a-InGaZnO₄ at a low density of 5.24 g/cm³, O atom (neighbours In at 2.06 Å (which has 5 O), In at 2.06 Å (6 O), In at 2.14 Å (5 O), In at 2.64 Å (6 O)), pristine structure from quench run 3, 1 eV line broadening, absolute energy scale set by the measured peak of ZnO
functional: r²SCAN with half a core hole
remark: such values missed their lab check; a learned potential made the glass
photon energy at which the O K-edge absorption cross section first reaches 0.25 Mb: 531.37 eV
center of gravity of the O K-edge absorption from 528 to 548 eV: 538.46 eV
O K-edge XANES peak energy (peak 1 of 2): 533.0 eV
O K-edge XAS peak position (peak 2 of 2): 539.1 eV